First-principles data

According to PBEsol, NaLiAs2Se4 (space group Cm, #8) (uniaxial [010] strain of -1%) has a distance from As to its farthest first-shell neighbor of 2.770 Å and a strain averaged over the two transverse directions of 0.279 %.